Computed values

## La2RhZn16 (R3m)
r2SCAN with the coupling to phonons results
γ (r2SCAN, with SOC correction if any): 29.55 mJ/(mol K²)

## tetragonal Ti-V-Pd compound Ti2VPd(1 1 0) slab (P4/mmm)
r2SCAN meta-GGA results
surface energy per unit area: 1.97 J/m2